Calculated properties

We ran r²SCAN on Cu2GaZn3 (P-4m2) (on the lattice of Cu2GaAl3) and found that its average nearest-neighbor distance is 2.478 Å and its mean bond length between the Zn site and its 4 nearest neighbours is 2.483 Å.
When Mg2GaSn (I4/mmm) (on the lattice of Mg2AlSn) is calculated with r²SCAN, the ρ_ab (phonon-limited, 300 K) is 7.962 μΩ-cm, the e-ph resistivity at 300 K (I ∥ c) is 12.63 μΩ-cm, the electron-phonon coupling parameter is 0.722 and the electron mean free path at 300 K is 9.215 nm.